Task: estimate the PET-OMAD-S (machine-learned potential) result for BaPb6Sr in Fm-3m.
Answer: V/N 31.1 Å³/atom